formula & theory & V/N [A^3/atom] \\
\hline
L12 FePd3 & EAM (force field) & 14.0 \\